[LAK on r2SCAN geometries] amorphous InGaZnO4 of low density (4.75 g/cm³), O atom (bonded to 1 In and 2 Zn; 2.59 Å from the defect) at interstitial H (charge +1; as a hydroxyl; nearest metals Zn at 2.4 Å, In at 2.5 Å, Zn at 2.6 Å, Ga at 3.3 Å and Ga at 3.7 Å) (remark: such values missed their lab check; a learned potential made the glass): C_Q(¹⁷O) = 4.39 MHz